First-principles data

When CHF₃ on hydroxylated monoclinic HfO₂(001) with 7.6 bridging OH per nm² (not dissociated, surface concentration 0.95E14 cm-2) is calculated with r²SCAN+rVV10, the shortest adsorbate–surface F–Hf distance is 2.59 Å, the largest change in C-F bond length on adsorption is 0.040 Å and the largest change in C-H bond length on adsorption is -0.004 Å.